Calculated properties

## SnGeO₄ [P321, #150], 0.5 GPa
DFT (r2SCAN) results
electron effective mass m*: 0.43 m_0

## InGaS2, sheet, -0.5% uniaxial strain along a shortest lattice vector
DFT (PBEsol) results
electron effective mass m*: 0.24 m_0

## Mg₃Zn₅S₄Se₄ [Pm, #6], under uniaxial strain of +0.75% in the [010] direction
DFT (PBEsol) results
electron effective mass m*: 0.16 m_0

## MgZn5O6 [Cm], -2.25% biaxial strain in the (001) plane
DFT (PBE) results
electron effective mass m*: 0.19 m_0

## SnGeSi₂O₈ [P3, #143], 8 GPa
r2SCAN+D3(BJ) results
electron effective mass m*: 0.54 m_0

## GeTi₂O₆ [C2, #5]
DFT (PBE) results
remark: doubtful
electron effective mass m*: 1.68 m_0

## Ca₂SbBr [P-6m2, #187]
DFT (PBEsol) results
electron effective mass m*: 0.26 m_0

## chalcopyrite CuGaS₂
DFT (PBEsol) results
electron effective mass m*: 0.13 m_0
measured: electron mass 0.13 m_e (phase-shift-difference)

## SrAl₂HfO₆ [P4/mmm, #123], with the lattice vectors of BaAl₂HfO₆
DFT (PBEsol) results
electron effective mass m*: 0.56 m_0

## TiSiC2 [R3m], -1.6% uniaxial strain along [0001]
r2SCAN+D3(BJ)-ATM results
remark: doubtful
electron effective mass m*: 0.70 m_0

## InBi₂FeO₆ [R3, #146]
DFT (PBEsol) results
electron effective mass m*: 2.08 m_0

## WMoSe2Te2 [P3m1]
optB88-vdW results
remark: doubtful
electron effective mass m*: 0.60 m_0

## AgBiCl₄, isolated sheet
DFT (r2SCAN) results
electron effective mass m*: 0.55 m_0

## Al₂BiSe₄ [P4/nnc, #126]
MS2 results
electron effective mass m*: 0.63 m_0

## CdZnAl₄O₈ [F-43m, #216], under uniaxial strain of +1.5% in the [110] direction
DFT (PBE) results
electron effective mass m*: 0.31 m_0

## Pb₃Zn₂S₃Se₂ [Cm, #8]
DFT (r2SCAN) results
electron effective mass m*: 0.46 m_0

## In₄PbI₆ [Pbam, #55]
DFT (PBEsol) results
electron effective mass m*: 0.46 m_0

## InGaAlP₃ [P3m1, #156], shear strain of +1.2% between the [1-100] and [0001] directions
DFT (LDA) results
electron effective mass m*: 0.11 m_0

## PtP₂SnSe₆ [C2, #5], under uniaxial strain of -0.5% in the [001] direction
r2SCAN+rVV10 results
electron effective mass m*: 0.55 m_0

## ScNbO₄ [P-4m2, #115], 4 GPa
DFT (PBE) results
remark: doubtful
electron effective mass m*: 0.63 m_0

## 19H-SiC [P3m1], +4.5% uniaxial strain along [0001]
DFT (PBEsol) results
electron effective mass m*: 0.41 m_0
measured: unstrained SiC (α, P63mc): electron mass 0.6 m_e (averaged effective mass)

## Pb₂SnTiO₆ [P4/mmm, #123]
DFT (r2SCAN) results
electron effective mass m*: 0.79 m_0

## alpha-Ga₄GeO₈, (010) biaxial strain, ε_∥ = +2%, ε_⊥ = 0
PBE+D3 results
electron effective mass m*: 0.24 m_0

## GaAl₄As₅ [Cm, #8], uniaxial strain ∥ [001]: -3%, transverse dimensions constant
DFT (r2SCAN) results
remark: doubtful
electron effective mass m*: 0.32 m_0